Calculated properties

Ga$_{3}$InO$_{6}$ (P$\bar{1}$) | r2SCAN | modulus of elasticity in shear 70 GPa | modulus of elasticity in tension 184 GPa
ErTaIr6 (P4/mmm) | r2SCAN | modulus of elasticity in shear 161 GPa | modulus of elasticity in tension 406 GPa
cinnabar-type HgTe | r2SCAN+rVV10 | modulus of elasticity in shear 14 GPa | modulus of elasticity in tension 36 GPa; vs experimental value: HgTe (F-43m): shear modulus 14.6 GPa (290 K, Hill average from single-crystal stiffnesses), Young's modulus 39.4 GPa (290 K, Hill average from single-crystal stiffnesses)
FeMnV$_{2}$ (Fm$\bar{3}$m), without spin polarization | r2SCAN | modulus of elasticity in shear 114 GPa | modulus of elasticity in tension 299 GPa
Ta$_{2}$InBiY$_{2}$O$_{12}$ (P2/c) | PBEsol | modulus of elasticity in shear 58 GPa | modulus of elasticity in tension 149 GPa
YCo2B2 (I4/mmm) | r2SCAN | modulus of elasticity in shear 114 GPa | modulus of elasticity in tension 275 GPa
CuY$_{3}$GeS$_{7}$ (P6$_{3}$) | r2SCAN | modulus of elasticity in shear 33 GPa | modulus of elasticity in tension 84 GPa
TaHf$_{3}$O (Pm$\bar{3}$m) | r2SCAN | modulus of elasticity in shear 91 GPa | modulus of elasticity in tension 232 GPa
HfNbS (Pnma) | r2SCAN | modulus of elasticity in shear 83 GPa | modulus of elasticity in tension 215 GPa
OsWTi$_{5}$B$_{6}$ (C2/m) | r2SCAN | modulus of elasticity in shear 182 GPa | modulus of elasticity in tension 442 GPa
Cd9O2S7 (P-4m2) | r2SCAN | modulus of elasticity in shear 18 GPa | modulus of elasticity in tension 50 GPa
Ta$_{3}$C$_{2}$ (Fddd) | r2SCAN | modulus of elasticity in shear 133 GPa | modulus of elasticity in tension 343 GPa
SiO2 (Fd-3m) | r2SCAN | modulus of elasticity in shear 58 GPa | modulus of elasticity in tension 154 GPa; vs experimental value: SiO2 (amorphous): shear modulus 31.1 GPa; SiO2 (amorphous, fused quartz): Young's modulus 72.4 GPa
Hf$_{2}$GaBiO$_{8}$ (P2) | r2SCAN | modulus of elasticity in shear 75 GPa | modulus of elasticity in tension 196 GPa
Ir$_{2}$YSi$_{2}$ (P4/nmm) | r2SCAN | modulus of elasticity in shear 71 GPa | modulus of elasticity in tension 190 GPa
Mn$_{5}$B$_{6}$ (Cmmm) | r2SCAN | modulus of elasticity in shear 190 GPa | modulus of elasticity in tension 451 GPa
NiDyGe$_{2}$ (Immm) | r2SCAN | modulus of elasticity in shear 66 GPa | modulus of elasticity in tension 165 GPa
zinc-blende GaAs (F-43m) | r2SCAN | modulus of elasticity in shear 48 GPa | modulus of elasticity in tension 117 GPa; vs experimental value: shear modulus 46.6 GPa, Young's modulus 123 GPa
InZn$_{2}$Mg$_{2}$NS$_{4}$ (P3m1) | r2SCAN | modulus of elasticity in shear 43 GPa | modulus of elasticity in tension 111 GPa
Zr6Re6AlSi5 (P-62m) | r2SCAN | modulus of elasticity in shear 129 GPa | modulus of elasticity in tension 322 GPa
NaSr2CuTi2Ta2O12 (P42/n) | r2SCAN | modulus of elasticity in shear 109 GPa | modulus of elasticity in tension 269 GPa
Mo$_{2}$Ta$_{3}$B$_{2}$ (Cmmm) | r2SCAN | modulus of elasticity in shear 139 GPa | modulus of elasticity in tension 355 GPa
Cr$_{7}$VSc$_{4}$B$_{8}$C$_{4}$ (Amm2) | r2SCAN | modulus of elasticity in shear 186 GPa | modulus of elasticity in tension 422 GPa
GaInTeO$_{6}$ (P4$_{2}$nm) | r2SCAN+rVV10 | modulus of elasticity in shear 91 GPa | modulus of elasticity in tension 238 GPa